Computed values

With hybrid DFT (HSE06), we obtain for Ga_Zn in Sr-Ca-Zn compound SrCa₂Zn₂ in P4/mbm, no. 127 (1/12 substitution) a substitution energy of -0.36 eV.
With DFT (r2SCAN), we obtain for V_C⁰ (site 3 of 6) in titanium tantalum niobium carbide (TiTaNbC₃) in P3m1, no. 156 (calculated in a cell of 48 atoms) a mean outward shift of the defect site's first shell of neighbours of 0.094 Å and a largest shift of a host atom of 0.095 Å.
Calculations on O_F (site 2 of 3) in calcium chromium fluoride (CaCrF₅) in C2/c, no. 15 (1/20 substitution) with hybrid DFT (HSE06) yield a substitution energy of 3.10 eV.
Calculations on Sb_Ge in tantalum aluminum germanide (Ta₆AlGe) in Pm3̄, no. 200 (1/4 substitution) with DFT (r2SCAN) yield a density of states within about 0.4 eV of the Fermi level of 0.977 states/eV per atom.